DFT results

monoclinic Ir2Sn3 in C2/c; GGA-PBEsol; Debye temperature Θ_D from the average sound velocity 210.4 K